Calculated properties

According to G0W0@r2SCAN, tetragonal Tl2PbBi2 (space group I4mm) has a τe at 2 eV (G₀W₀) of 8.2 fs, a G0W0 electron inelastic mean free path at 2 eV of 8.0 nm, a G0W0 electron inelastic mean free path at 5 eV of 1.6 nm, a hot-hole lifetime at 2 eV (G0W0) of 7.1 fs and an inelastic mean free path (IMFP) of 2 eV holes from G₀W₀ of 6.0 nm. According to r²SCAN, rhombohedral TiTaReOs (0001) (space group R-3m) has a surface formation energy of 3.60 J m⁻². According to r²SCAN, tetragonal MgAu2O4 (space group I41/a) has a density ρ of 9.66 g/cm^3, a decomposition energy (negative if stable) of -17 meV/atom and a cohesion energy of 3.81 eV atom⁻¹. At the r²SCAN level, orthorhombic DyFe2B6 (space group Immm) (remark: 4f moments left out) shows a magnetization M of 0.00 μ_B/atom. At the r²SCAN level, cubic Ta2Os3IrZn2 (space group Pn-3m) shows a volume of 14.8 Å^3/atom. According to r²SCAN, cubic NiAl2 (211) (space group Fm-3m) (no spin) has a surface formation energy of 1.48 J m⁻². According to r²SCAN, Al2Si7C7N2 (space group Pmn21) has a κ-weighted median phonon MFP (r2SCAN, BTE, 300 K) of 321.8 nm, a direction-averaged phonon thermal conductivity of the isotopically pure crystal at room temperature from the Boltzmann transport equation with r2SCAN of 292.25 W/mK and a relative weight of four-phonon processes in the scattering of heat-conducting phonons at room temperature (r2SCAN Boltzmann transport) of 1.4 %. At the HSE06 level, tetragonal Sn(O2)2 (space group I41/amd) shows a computed E_gap of 3.30 eV. At the r²SCAN level, monoclinic Si3As4O12 (space group C2) shows a magnetization M of 0.00 μ_B/atom. According to DD-r2SCANH with spin-orbit coupling, tetragonal CuAlSi2As4 (space group P-42c) has a computed E_gap of 0.69 eV. At the HSE06 level, rhombohedral K4BeSb2 (space group R-3m) shows a computed E_gap of 1.69 eV. According to r2SCAN with independent particles and HSE06's gap, at 589 nm, triclinic Mg2AsI6Br (space group P-1) has an optical birefringence at λ = 589 nm (provided ħω is below the direct bandgap) of 0.160 and a real part of the refractive index at 589 nm (provided the direct gap exceeds the photon energy) of 2.02. At the r2SCAN, of the electrons alone, at long wavelengths level, orthorhombic GaTaO4 (space group Cmmm) shows a birefringence of 0.295 and a n of 2.163. According to r2SCAN+U, monoclinic NiCr2O7 (space group P21/c) has a ΔEf of -1.52 eV atom⁻¹. At the r²SCAN level, rock salt ZrN (spin-orbit: if heavy) shows a logarithmic moment ω_log of the Eliashberg spectral function at the r2SCAN level, after any spin-orbit correction of 29.4 meV, a defect-free London length λL calculated with r2SCAN, including the spin-orbit correction if any of 30 nm, a coherence length ξ of the defect-free superconductor from r2SCAN, with any correction for spin-orbit interaction of 56 nm, a spread of the SC gap Δ(k) over the FS (r2SCAN, incl. any SOC correction) of 46 % and a λ × mean-squared phonon energy from r2SCAN (SOC correction included, if any) of 1221 meV². At the phonons at Γ and the response to a field (r2SCAN+rVV10) level, rhombohedral NaBiTeSe (space group R-3m) shows a total (electronic + ionic) dielectric constant passed to AMSET of 43.0 and an effective energy of the polar optical phonons of 20 meV.